At the HSE06-D3(BJ)//r2SCAN+rVV10 level, the reaction O-H* + SnEt4 → O-SnEt3* + C2H6 (first ligand exchange) on low-cristobalite SiO2(101) carrying 4.9 single (Q³) SiOH groups per 100 Å² (lateral cell size 1.63 nm²) shows a lowest unoccupied energy level of the product slab with respect to vacuum, without any gaseous by-product of -0.92 eV.